Formula  System  Method  Remark  Equilibrium charge state with E_F = E_VBM of GaN [e]  Most stable defect charge when the Fermi energy is at the bottom of the GaN conduction band [e]
interstitial H near the interface of Al2O3 on GaN(0001)  2.5 Å into the GaN from interface 1, the Ga face, (0001), of GaN against Al2O3, bonded to 1 N at charge +1, bonded to 2 Ga at charge -1  HSE  one site in one model; shallow levels aren't counted; its depth differs with its charge  1  -1
near-interface N vacancy in SiO₂/GaN(11̄00)  GaN side of interface 2, depth 4.4 Å, 4 Ga first neighbours  HSE  one site in one model; shallow levels aren't counted  3  -1